We ran r2SCAN+SOC on Lu4Si3GeS4 (I-42m) and found that its density of states within about 0.4 eV of the Fermi level is 0.241 states/eV per atom and its energy of mixing from LuGeS and LuSiS in the P4/nmm structure is 2.779 meV/atom.
We ran HISS on ordered Cu5Sn0.5Ge0.5 (C2/m) and found that its density of states within about 0.4 eV of the Fermi level is 0.205 states/eV per atom.
We ran r2SCAN on AgAl4La2Pt5 (Cmmm) (remark: doubtful) and found that its density of states within about 0.4 eV of the Fermi level is 0.458 states/eV per atom.
When AlNbPd2 (P4/mmm) is calculated with HSE06, the density of states within about 0.4 eV of the Fermi level is 0.485 states/eV per atom.
When nine-layer rhombohedral BaO3Ru (uniaxial [0001] strain of -1.6%) is calculated with SOGGA11, the density of states within about 0.4 eV of the Fermi level is 0.578 states/eV per atom, the energy relative to the unstrained cell is 2.412 meV/atom and the uniaxial stress, positive in tension is -3.143 GPa.
When ordered Sn0.25Ge1.75Pb (P3m1) is calculated with r2SCAN+rVV10 (remark: doubtful), the density of states within about 0.4 eV of the Fermi level is 0.231 states/eV per atom.
When A15 IrTi3 (Pm-3n) is calculated with HISS, the density of states within about 0.4 eV of the Fermi level is 0.781 states/eV per atom.
When RuRh2Ga3 (P4/mmm) is calculated with MS-PBEl, the density of states within about 0.4 eV of the Fermi level is 0.307 states/eV per atom.
We ran BLYP on IrPtRhTi (Pmmm) and found that its density of states within about 0.4 eV of the Fermi level is 0.590 states/eV per atom.
When Ga3Ir2Pd (P4/mmm) is calculated with PBEsol, the density of states within about 0.4 eV of the Fermi level is 0.265 states/eV per atom.
We ran HSE06 on Nb4CuAl (I422) and found that its density of states within about 0.4 eV of the Fermi level is 0.664 states/eV per atom and its highest zone-centre vibration of the computed cell is 406.7 cm⁻¹.
When Zr8Pt2AgAu (I4/mmm) (-1.6% biaxial strain in the (100) plane) is calculated with r2SCAN+SOC, the density of states within about 0.4 eV of the Fermi level is 0.596 states/eV per atom.
We ran LDA on CsRb3H4Po4 (Imm2) and found that its density of states within about 0.4 eV of the Fermi level is 0.428 states/eV per atom.
We ran HSE06 on Ti3C2Ge (P63/mmc) (-0.8% biaxial strain in the (0001) plane) and found that its density of states within about 0.4 eV of the Fermi level is 0.255 states/eV per atom.
We ran PBEsol on Rh9Ta2Zr (P-3m1) (+2% strain along [11-20], no Poisson relaxation) and found that its density of states within about 0.4 eV of the Fermi level is 0.712 states/eV per atom, its energy relative to the unstrained cell is 8.677 meV/atom and its uniaxial stress, positive in tension is 9.230 GPa.
When RuPt (P4/mmm) is calculated with LDA, the density of states within about 0.4 eV of the Fermi level is 1.275 states/eV per atom and the energy of mixing from Pt and Ru in the Fm-3m structure is 20.13 meV/atom.
When Ta3Li2 (I4/mmm) is calculated with r2SCAN+D3(BJ), the density of states within about 0.4 eV of the Fermi level is 0.664 states/eV per atom.
We ran MS-PBEl on omega-Nb (P6/mmm) and found that its density of states within about 0.4 eV of the Fermi level is 0.994 states/eV per atom.
We ran LDA on AlGaLa2Zn2 (Cm) and found that its density of states within about 0.4 eV of the Fermi level is 0.630 states/eV per atom and its energy of mixing from LaZnAl and LaZnGa in the Imm2 structure is 0.700 meV/atom.
When Mo2SSe7Sn2 (P3m1) (in the Ti2Mo2SSe7 lattice) is calculated with r2SCAN+rVV10, the density of states within about 0.4 eV of the Fermi level is 0.307 states/eV per atom.
We ran SG4 on CrB-type GeY and found that its density of states within about 0.4 eV of the Fermi level is 0.509 states/eV per atom.
We ran LAK on Cd3SnSe4 (Pm-3m) and found that its density of states within about 0.4 eV of the Fermi level is 0.138 states/eV per atom.
We ran r2SCAN+D3(BJ)-ATM on AlB2-type B2Y (P6/mmm) and found that its density of states within about 0.4 eV of the Fermi level is 0.296 states/eV per atom, its Drude plasma energy (mean over directions) is 5.231 eV, its Drude plasma energy (in the basal plane) is 5.430 eV, its Drude plasma energy (along c) is 4.810 eV, its resistivity times mean free path, ρλ (mean over directions) is 12.16 10⁻¹⁶ Ω m² and its resistivity times mean free path, ρλ (in the basal plane) is 11.10 10⁻¹⁶ Ω m².
When V2Pd8NiRu (C2/m) (+2.4% uniaxial strain along [010], other dimensions held) is calculated with PBEsol, the density of states within about 0.4 eV of the Fermi level is 1.121 states/eV per atom, the energy relative to the unstrained cell is 8.084 meV/atom and the uniaxial stress, positive in tension is 7.459 GPa.